{"compound": "NbNi2Si2", "space_group": "I4/mmm", "system": "(100) surface, 7.2 Å film", "method": "r2SCAN", "density of states N(E) averaged over approximately E_F ± 0.2 eV [states/eV per atom]": 0.755}
{"compound": "Po", "space_group": "R-3m, No. 166", "system": "(10-11) face, 13.1 Å film", "method": "PBEsol", "density of states N(E) averaged over approximately E_F ± 0.2 eV [states/eV per atom]": 0.555}
{"compound": "Zr4AuAg", "space_group": "P4/mmm", "system": "(110) surface, 4.6 Å film", "method": "r2SCAN", "density of states N(E) averaged over approximately E_F ± 0.2 eV [states/eV per atom]": 1.255}
{"compound": "Ca2 Mg1 Sr2", "space_group": "I4/mmm, No. 139", "system": "(1 0 0) face, 8.3 Å film", "method": "PBEsol", "density of states N(E) averaged over approximately E_F ± 0.2 eV [states/eV per atom]": 1.460}